formula & symmetry & system & functional & remark & result & measured \\
\hline
In$_{2}$AlAs$_{2}$Sb & P3m1 & - & PBEsol & without LO-TO splitting & top optical phonon 341 cm⁻¹ & - \\
W$_{5}$Mo$_{3}$ intermetallic & C2/m & - & PBEsol & - & lattice constant a 5.450 Å; lattice constant b 17.81 Å; lattice constant c 2.725 Å; β of the conventional cell 109.5 ° & - \\
yttrium niobium oxide (YNbO$_{4}$) & P2/c & (010) facet, 10.8 Å thick & PBE & - & electron affinity 3.83 eV & - \\
Sn$_{2}$STe(010) slab & Cm & 8.5 Å thick & r2SCAN & doubtful: it includes the strain energy of another functional's geometry & surface energy 0.13 J/m² & - \\
SnPb$_{2}$GeSe$_{4}$ & P4/mmm & - & LDA & - & energy of formation -0.38 eV per atom & - \\
monoclinic HfO2 & P21/c & (001) surface, 10.3 Å film & HSE06@PBE & - & theoretical band gap 5.56 eV & bulk HfO2 (monoclinic, P21/c): band gap 6.0 eV (approximate) \\
ZnSiS3 & Cc & (010) surface, 22.2 Å film & PBEsol & - & ionization potential 5.99 eV & - \\
BeGeAs$_{2}$(11$\bar{2}$0) slab & R3m & 7.6 Å thick & PBEsol & - & ionization potential 4.98 eV & - \\
Zn$_{17}$GaSe$_{3}$S$_{6}$Te$_{9}$ & Cm & - & PBEsol & - & theoretical gap between filled and empty levels 0.000 eV; theoretical widest gap near the Fermi level 0.273 eV & - \\
MnCoGa$_{2}$ intermetallic & I4/mmm & neutral Ga$_{Mn}$ center, 32-atom supercell, referenced to the pure elements & PBEsol & - & defect formation energy 0.70 eV & - \\
NiAg$_{3}$ intermetallic & - & (111)-oriented film, thickness ≈ 9 Å & PBEsol & - & lattice constant a 5.541 Å; mean distance to the nearest neighbour 2.699 Å; height between the outermost atoms 6.839 Å & - \\
tantalum arsenide (TaAs) & I4$_{1}$md & (100) facet, 3.4 Å thick & LDA & - & electron affinity 5.08 eV & - \\
lead tin selenide (PbSnSe$_{2}$) & R$\bar{3}$m & (11$\bar{2}$0) facet, 6.5 Å thick & PBE & - & work function 4.19 eV & - \\
tungsten molybdenum silicide (W$_{3}$MoSi$_{8}$) & P2/m & As$_{Si}$ center (site 4 of 4), 1/16 substitution & PBEsol & doubtful: it includes the strain energy of another functional's geometry & substitution energy 1.29 eV & - \\
WMoCuAl$_{5}$ intermetallic & P4/mmm & neutral Mo$_{Cu}$ center, simulation box of 32 atoms & PBE & - & mean outward shift of the defect site's first shell of neighbours 0.025 Å; largest shift of a host atom 0.053 Å & - \\
tantalum tungsten sulfide (TaWS$_{4}$) & Cm & nanosheet, thickness of 2 layers & LDA & - & density of states within about 0.2 eV of the Fermi level 0.313 states/eV per atom & - \\
SiGe$_{5}$N$_{8}$ & Pm & - & HSE06@PBE & - & theoretical widest gap near the Fermi level 4.047 eV; theoretical gap between filled and empty levels 4.047 eV & - \\
CdI2-type CoO$_{2}$ & - & nanosheet, thickness of 2 layers & PBE+D3(BJ) & - & mean distance to the nearest neighbour 1.877 Å; height between the outermost atoms 6.332 Å; mean spacing of the layers 4.446 Å & - \\
In$_{4}$PAs$_{2}$Sb & Pmm2 & neutral V$_{Sb}$ center, simulation box of 32 atoms & PBEsol & - & mean outward shift of the defect site's first shell of neighbours -0.281 Å; largest shift of a host atom 0.676 Å & - \\
Pd$_{2}$GeSi(100) slab & Pmn2$_{1}$ & 6.9 Å thick & PBE & - & work function 4.54 eV & - \\
Pt3Au & C2/c & - & PBEsol & doubtful & density of states within about 0.4 eV of the Fermi level 1.130 states/eV per atom & - \\
orthorhombic BaBr2 & Pnma & Se substituting for Br (3-fold site), 1 in 16 & r2SCAN & - & net spin moment of the cell 0.999 μB; largest spin moment on one atom 0.506 μB & - \\
Hg2ZnS2Se & P3m1 & (11-20) surface, 10.4 Å film & PET-OMat-S+D3(BJ) (machine-learned potential) & - & surface energy 0.32 J/m² & - \\
Al$_{2}$NP(100) slab & P$\bar{4}$m2 & 16.0 Å thick & r2SCAN & - & mean distance to the nearest neighbour 2.049 Å; distance between the film's outermost nuclei 14.88 Å; shortest distance between two atoms 1.870 Å & - \\